Simulation summary

compound, space group, case, functional, remark, p-orbital spin population in the atom's PAW sphere [electrons]
alpha-quartz silicon dioxide, No. 154, "C-on-Si substitution neighboring a P-on-Si substitution, charge 0, spin 1/2, about C1 symmetry, nucleus: O with 1 C at 1.37 Å and 1 Si at 1.63 Å, 1.37 Å from the atom with the most spin", HSE, this charge is never the stable one, 0.068
monoclinic hafnium dioxide, No. 14, "C-on-O substitution neighboring a N-on-O substitution, charge +2, spin 1/2, on the O site with 3 Hf at a mean 2.08 Å and the O site with 3 Hf at a mean 2.08 Å, about C1 symmetry, nucleus: N with 1 C at 1.24 Å and 3 Hf at 2.25 to 2.63 Å, part of the defect, 1.24 Å from the atom with the most spin", HSE, -, 0.115
alpha-aluminium oxide, -, "Ge-on-Al substitution neighboring a vacant O site, charge 0, spin 1/2, about C1 symmetry, nucleus: O with 3 Al at 1.81 to 1.92 Å, 2.31 Å from the atom with the most spin", HSE, -, 0.028